Simulation summary

PtAu5Cu6 [Immm] by PET-OMat-S (machine-learned potential) (remark: without LO-TO splitting) -> highest optical phonon frequency at Γ 196 cm^-1
B2NP [Pmc2_1] by DFT-PBEsol (remark: without LO-TO splitting) -> highest optical phonon frequency at Γ 956 cm^-1
Ti4CoGe3 [I4/mcm] by DFT-PBEsol (remark: without LO-TO splitting) -> highest optical phonon frequency at Γ 340 cm^-1
K2VBr6 [Fm-3m] by PET-OMat-S (machine-learned potential) (remark: without LO-TO splitting) -> highest optical phonon frequency at Γ 230 cm^-1
CuSn4 [P4/nbm] by PET-OMat-S (machine-learned potential) (remark: without LO-TO splitting) -> highest optical phonon frequency at Γ 145 cm^-1
RuCu5 [C2/m] by DFT-PBEsol (remark: without LO-TO splitting) -> highest optical phonon frequency at Γ 267 cm^-1
Hf2Pt2InSb [I-42d] by PET-OMat-S+D3(BJ) (machine-learned potential) (remark: without LO-TO splitting) -> highest optical phonon frequency at Γ 196 cm^-1
Mn8N [Fm-3m] by PET-OMat-S (machine-learned potential) (remark: without LO-TO splitting) -> highest optical phonon frequency at Γ 580 cm^-1